Computed values

Mo (space group Im-3m, cubic), C-H interstitial pair, 108-site supercell, pair separation 3.06 Å, 1 common host neighbor, C coordinated by 6 Mo and H by 4 Mo by PBEsol on rescaled r2SCAN geometries (remark: not checked against measurements; the interaction reaches far, so further shells and periodic images may matter) → E_b (positive if bound) -0.060 eV
Ru (space group P63/mmc, hexagonal), substitutional-interstitial Si-C pair (Si on the Ru site), supercell with 96 lattice sites by PBEsol on rescaled r2SCAN geometries (remark: not checked against measurements; the interaction reaches far, so further shells and periodic images may matter) → binding energy of the lowest-energy configuration found (positive = attractive) 0.120 eV